{"compound": "aqueous [Cu(C2H3O3)(H2O)4]⁺", "system": "octahedral, doublet, ligand bound by 1 alcohol OH and 1 carboxyl O, protonated at coordinated alcohol O; ligand, in any protonation state: glycolate", "method": "ωB97M-V/SMD//B3LYP-D4 with no outer waters", "E_HOMO [eV]": -10.310, "LUMO energy level (E_LUMO, potentially a diffuse state) [eV]": -0.788, "Gibbs energy of solvation in a continuum solvent [kJ/mol]": -426.6, "dipole moment (origin at the center of mass) [D]": 20.72}
{"compound": "α-quartz SiO₂(0001) terminated by 9.7 geminal silanols per nm², after OH → F exchange of 3.5 per nm²", "system": "removal of one surface atom as SiF4(g), 1.44 nm² supercell", "method": "RPBE//r²SCAN+rVV10", "remark": "not checked against measurements; an upper bound", "removal energy of the most easily removed site found, with surface species providing any ligands [eV]": 6.81}
{"compound": "IGZO (InGaZnO₄)", "space_group": "P2/m", "system": "S replacing O, Ga/Zn row ordering, +1 charge state, spin-1/2, at the oxygen site with 2 Ga and 2 Zn neighbors at 2.03 Å on average, near-Cs symmetry", "method": "r²SCAN on HSE06 geometries", "remark": "this charge is never the stable one", "total spin population on the Ga atoms [electrons]": -0.01, "total spin population on the In atoms [electrons]": 0.00, "total spin population on the O atoms [electrons]": 0.46, "total spin population on the S atoms [electrons]": 0.48, "total spin population on the Zn atoms [electrons]": 0.08}
{"compound": "CH3C(CH2)NC(CH3)NC(CH2)CH3 adsorbed on Ni-terminated δ-Ni2Si(100) (axes b < a < c)", "method": "optB88-vdW//rev-vdW-DF2", "remark": "the same calculation in rev-vdW-DF2 missed its lab check", "E_form (ref. CH₄(g), NH₃(g), H₂(g)) [eV]": 6.22}
{"compound": "BF3 adsorbed on hydroxylated monoclinic ZrO2(-111), with 4.5 bridging OH per nm²", "system": "coverage 0.75 per nm², intact", "method": "rev-vdW-DF2//r²SCAN+rVV10", "remark": "not checked against measurements; a bond of the surface opens", "ΔE_ads (negative means binding) [eV]": -1.90}
{"compound": "bare Mo(110) slab", "system": "reaction HfCl4 → HfCl3* + Cl* at a full inhibitor layer of 3-hexyne (bound by hexyne → C6H9* + ½ H2; 3.3 per nm²), less one molecule per cell,, surface cell area 1.54 nm²", "method": "r²SCAN+rVV10", "reacting Hf-Cl distance at the transition state [angstrom]": 2.97, "reacting Hf-Mo distance at the transition state [angstrom]": 3.31, "reacting Cl-Mo distance at the transition state [angstrom]": 3.18}
{"compound": "zinc blende Ge₀.₅Si₀.₅", "system": "Rh replacing Ge", "method": "r²SCAN", "r_min(Rh–Si), charge state q = +1 [angstrom]": 2.34, "off-center distance of the Rh dopant, charge state +1 [angstrom]": 0.07, "r_min(Rh–Si), charge state q = 0 [angstrom]": 2.31, "off-center distance of the Rh dopant, charge state 0 [angstrom]": 0.10, "r_min(Rh–Si), charge state q = -1 [angstrom]": 2.27, "off-center distance of the Rh dopant, charge state -1 [angstrom]": 0.27}
{"compound": "amorphous TiO2 with 4.1 OH per nm²", "system": "reaction O-H* + HfCl4 → O-HfCl3* + HCl at a full inhibitor layer of acetic acid (bound by AcOH + OH* → C2H3O2* + H2O; 4.1 per nm²), less one molecule per cell,, 1.46 nm² cell, gas at 10 Pa", "method": "transition-state theory on r²SCAN+rVV10", "remark": "not checked against measurements; one patch of a glass that a learned potential made; with estimated vibrations", "lg(r_net / s⁻¹) per site, competing pathways excluded, T = 150 °C": 4.2, "lg(r_net / s⁻¹) per site, competing pathways excluded, T = 250 °C": 4.1, "lg(r_net / s⁻¹) per site, competing pathways excluded, T = 350 °C": 4.0}
{"compound": "amorphous InGaZnO_x (In/Ga/Zn molar ratio 2/1/2)", "system": "O atom (bonded to 2 In and 2 Zn at 2.06 to 2.23 Å), sample 3, generated by quenching, no defect introduced", "method": "r²SCAN", "remark": "such values missed their lab check; a learned potential made the glass", "¹⁷O QCC (C_Q) [MHz]": 2.68, "electric field gradient asymmetry parameter": 0.84}
{"compound": "AlN(0001) surface terminated by NH₂ on three quarters of the top Al and by NH₃ on the remaining quarter", "system": "reaction NH2* + Hacac → acac* + NH3 (Hacac = acetylacetone (enol)), 1.00 nm² slab cell, gas phase at 10 Pa", "method": "transition-state theory on optB88-vdW//r²SCAN+rVV10", "remark": "r2SCAN+rVV10 missed its lab check on sticking probabilities; an upper limit; from a constrained structure, not a true saddle; the polar slab has an unscreened field; with estimated vibrations", "common logarithm of the forward reaction rate coefficient (per second, from the adsorbed state) at 250 °C": -25.6}
{"compound": "bare Ru(0001) slab", "system": "reaction C2H5O* + H2 → EtOH + H* at a full inhibitor layer of ethanol (bound by EtOH → C2H5O* + ½ H2; 5.7 per nm²), surface cell area 1.57 nm²", "method": "optB88-vdW//r²SCAN+rVV10", "remark": "r2SCAN+rVV10 missed its lab check on layers' densities and losses; a barrierless path may exist; a higher saddle may lie on the way; includes a rearrangement of the surface; the adsorbed molecule has a nearly broken bond", "reaction barrier from the adsorbed state [eV]": 0.29}
{"compound": "the gas-phase dissociative ionization e⁻ + MeOCH2CH2OMe → CH3OCHCH2OCH3 + H⁺ + 2 e⁻", "system": "parent molecule: 1,2-dimethoxyethane", "method": "PBE0-D3(BJ)//ωB97X-D3(BJ)", "thermochemical threshold E_th(0 K) [eV]": 17.45}
{"compound": "zinc blende indium(III) phosphide", "system": "vacant In site next to O replacing P, ground-state configuration in each charge state", "method": "r²SCAN", "lowest principal value of the elastic dipole tensor for q = -2, E_F = E_VBM (positive = expansive) [eV]": -16.5, "elastic dipole P_mid (intermediate eigenvalue, positive for outward expansion of the crystal), charge -2, E_F = VBM [eV]": -16.5, "maximum principal elastic dipole, charge -2, E_F − E_VBM = 0 (positive for expansion) [eV]": -9.9}
{"compound": "an O vacancy with added N near the interface of amorphous HfO2 on amorphous In3GaZn2O8", "system": "0.5 Å into the amorphous In3GaZn2O8 from interface 1", "method": "HISS", "remark": "one site in one model; the glass itself may hold the carrier; includes a wider rearrangement of the stack; the same calculation in HSE06 missed its lab check", "0/-1 CTL referenced to the VBM of amorphous In₃GaZn₂O₈ [eV]": 2.61}
{"compound": "bare, unpassivated (0001) surface of the α polymorph of Al₂O₃", "system": "Si atom (bonded to H and 3 Cl, and to O of the surface) of intact adsorbed SiHCl3, adsorbate coverage of 0.73 per nm²", "method": "r²SCAN ΔSCF on r²SCAN+rVV10 geometries", "remark": "its lab check passed, but had no case like this; at best metastable, as a reacted form is lower; a bond of the surface opens", "E_B(Si 2p3/2) (adsorbate-free surface E_vac = 0, calibrated to one experimental line) [eV]": 108.79}
{"compound": "amorphous HfO₂ with a surface OH density of 6.7 nm⁻²", "system": "N atom (in C8H25N4Zr; bonded to 2 C and Zr; one of 2 alike) of reacted Zr(NMe2)4 (turned into C8H25N4Zr (with H from the slab, on Hf and O)), adsorbate coverage of 0.84 per nm²", "method": "HSE06 ΔSCF on r²SCAN+rVV10 geometries", "remark": "not checked against measurements; one small patch, and a learned potential made the glass; other products may be lower", "ΔBE(N 1s) relative to N bound to 2 C and Zr in Zr(NMe2)4(g) [eV]": -0.39}
{"compound": "ceria (CeO2)", "space_group": "Fm-3m", "system": "Al on Ce's site", "method": "r²SCAN", "r_min(Al–O), charge state q = -1 [angstrom]": 1.82, "off-center distance of the Al dopant, charge state -1 [angstrom]": 0.77}
{"compound": "polar orthorhombic (Pca21) Hf0.5Zr0.5O2 with V on 12.5% of the cation sites and compensating vacancies on 3.12% of the cation sites", "system": "stress-free, one quasi-random Zr14Hf13V4O64 cell, single domain, axis 1 the long one and 3 along the polarization as counted from fluorite", "method": "r²SCAN", "remark": "not checked against measurements; the polar phase is strongly distorted", "stiffness matrix element C44 [GPa]": 62, "stiffness matrix element C55 [GPa]": 21, "stiffness matrix element C66 [GPa]": 62}
{"compound": "Cu2O(100) with 5.6 bridging OH per nm² (a model of copper's native oxide)", "system": "dicarbonyl(cyclopentadienyl)(ethyl)ruthenium adsorbed, 1.43 nm² cell", "method": "transition-state theory on r²SCAN+rVV10", "remark": "not checked against measurements", "k_B T² d ln k_des/dT for molecular desorption at 250 °C [eV]": 0.72, "log10 of the frequency factor for molecular desorption in s⁻¹ at 250 °C": 17.7, "common logarithm of k_des in s⁻¹ for the molecularly adsorbed species leaving intact at 150 °C": 9.1, "common logarithm of k_des in s⁻¹ for the molecularly adsorbed species leaving intact at 250 °C": 10.7, "common logarithm of k_des in s⁻¹ for the molecularly adsorbed species leaving intact at 350 °C": 11.8, "common logarithm of k_des in s⁻¹ for the molecularly adsorbed species leaving intact at 450 °C": 12.6}
{"compound": "wurtzite-type CoO(0001) surface with a bridging OH coverage of 5.7 nm⁻² (model of the native oxide of Co)", "system": "MoCl5 adsorbed on a full inhibitor layer of acetic acid (bound by AcOH + OH* → C2H3O2* + H2O; 5.7 per nm²), surface cell area 1.40 nm²", "method": "rev-vdW-DF2//r²SCAN+rVV10", "remark": "not checked against measurements; its electronic state is in doubt; the adsorbed precursor is ionized, so this holds only at about one per cell; this method nearly closes the oxide's gap", "E_ads of the molecule (negative = bound) [eV]": -0.93}
{"compound": "NH₃⁺ + AlCl₂ + 2e⁻ fragmentation channel of gas-phase AlCl₂(NH₃) under electron impact", "method": "CCSD(T)//ωB97X-D3(BJ)", "remark": "not checked against measurements", "thermochemical threshold E_th(0 K) [eV]": 11.32}
{"compound": "w-GaN:In with In at 33.3% of cation sites", "system": "zero stress, single Ga₃₂In₁₆N₄₈ SQS, homogeneous polarization switching via the nonpolar h-BN-like phase", "method": "r²SCAN+rVV10", "mean anion–cation relative displacement [angstrom]": 1.310, "effective charge of an anion over its travel [e]": -2.97}
{"compound": "3C-silicon carbide", "system": "Ni replacing Si, net magnetization 0 μB (q = +2), 1 μB (q = +1)", "method": "HISS + one-dimensional multiphonon theory with HSE06 coupling", "remark": "such values missed their lab check badly, and real capture can be far faster", "direct nonradiative multiphonon hole capture cross section at T = 300 K, initial charge state +1 [cm²]": 9.3e-18}
{"compound": "amorphous InGaZnO_x (In/Ga/Zn molar ratio 5/1/6)", "system": "Zn atom (bonded to 4 O; 2.78 Å from the defect) at an O vacancy holding one H (charge -1; as H on metal; the missing O was bonded to 2 In and 2 Zn; nearest metals In at 1.6 Å, In at 1.9 Å, In at 2.5 Å, Zn at 2.5 Å and Zn at 2.8 Å)", "method": "r²SCAN", "remark": "not checked against measurements; a learned potential made the glass; it may ionize in a larger cell; metals trap two of the electrons, and in HSE06 such forms are almost never as stable as charge +1; includes a lasting rearrangement of the glass; without the cell's charged background, about 0.2 eV higher per unit of positive charge; with the core hole its sign may differ", "initial-state Zn 1s core-level binding energy shift relative to the Zn average in the defect-free film [eV]": 0.37, "initial-state Zn 1s core-level binding energy shift relative to the same atom in the defect-free structure [eV]": 0.38}